transition-state theory on HSE06-D3(BJ)//r²SCAN+rVV10 gives the reaction O-Co(C5H5)* + MeOH → O-Co(OMe)* + CpH (co-reactant's ligand exchange; following O-H* + CoCp2 → O-Co(C5H5)* + CpH; the grafted Co is bonded to one O and one OH of the surface) on low-cristobalite SiO$_2$(101) with 4.9 single silanol groups per square nanometre (1.63 nm² cell) (remark: r2SCAN+rVV10 missed its lab check on barriers; a spin crossing wasn't calculated; its electronic state is in doubt; the products lie above the transition state; the reference surface isn't in its lowest form; the reference surface relaxed to a lower form) a base-10 logarithm of the rate constant (s⁻¹) at 100 °C, with the adsorbed state as the initial state of 5.6, a base-10 logarithm of the rate constant (s⁻¹) at 200 °C, with the adsorbed state as the initial state of 7.1, a base-10 logarithm of the rate constant (s⁻¹) at 300 °C, with the adsorbed state as the initial state of 8.1 and a base-10 logarithm of the rate constant (s⁻¹) at 400 °C, with the adsorbed state as the initial state of 8.8.